{"formula": "CH3CH(CH)OH/Co(0001) adsorption system", "xc": "rev-vdW-DF2", "shortest C–Co bond length between adsorbate and surface [Å]": 1.94, "shortest H–Co bond length between adsorbate and surface [Å]": 1.82, "shortest O–Co bond length between adsorbate and surface [Å]": 2.17, "intra-adsorbate C–H bond length [Å]": 1.16, "d(C–C) in the adsorbate [Å]": 1.52, "intra-adsorbate C–O bond length [Å]": 1.47}